Computed values

| Crystal | Symmetry | Case | Functional | Cleavage energy [J/m2] |
|---|---|---|---|---|
| Sn2AsPCl2 | Pm, No. 6 | ultrathin sheet, thickness 1 layer | PET-OMat-S+D3(BJ) (machine-learned potential) | 0.26 |